- tetragonal YB2C2 in P4/mbm, No. 127, wavelength: 633, thickness: 10: r2SCAN, for the best-conducting or the mean polarisation ħω_p of the lowest plasmon (most conductive polarisation or polarisation average) 1.66 eV